DFT results

Q: What does r2SCAN give for NdNi4Si in Cmmm?
A: The total magnetic moment per atom is 0.52 μB per atom.

Task: estimate the CAM-B3LYP result for KLiTlAs in R3m (on the lattice of KLiTlSb) (remark: doubtful: it relaxed to a cell whose proportions differ from the given one's by over 8%).
Answer: theoretical direct band gap 2.768 eV